Computed values

| Crystal | Symmetry | Theory | Result |
|---|---|---|---|
| CaLiSb | I4/mmm | WC | enthalpy of formation -0.86 eV atom⁻¹ |
| NbHgI4 | C2/m | r2SCAN+D3(BJ) | mass density 5.894 g/cm³; mean nearest-neighbour (NN) spacing 2.876 Å; unit cell dimension a 14.74 Å; lattice constant b 3.850 Å; lattice parameter c 8.859 Å; β (conventional cell) 116.2 ° |
| Pb3Ge2Sn | P3m1 | GGA-PBEsol | volume 33.0 Å³/atom |
| KAlSnO4 | I-4 | HSE | theoretical VBM–CBM gap 4.80 eV |
| CdHg3SSe3 | Pm | GGA-PBEsol | volume 27.8 Å³/atom |
| LiNbOsPb | F-43m | GGA-PBEsol | stiffness matrix element C44 73.97 GPa; Hill-averaged Poisson ratio 0.344; isotropic aggregate VP 4.386 km/s; polycrystalline transverse sound velocity 2.140 km/s; Debye temperature derived from elastic moduli 282.8 K |
| TaNbO2I6 | Cm | rVV10 | volume 31.3 Å³/atom |
| CaLa2Li3 | P4/mmm | HSE | theoretical VBM–CBM gap 0.00 eV |